Calculated properties

cubic Ga₇AlAs₈ in F-43m, cubic, B in an interstitial position, chemically ordered alloy by r²SCAN → nearest-neighbour distance dNN of B (neighbour: Ga), charge +1 1.96 angstrom, nearest-neighbour distance dNN of B (neighbour: As), charge -1 1.93 angstrom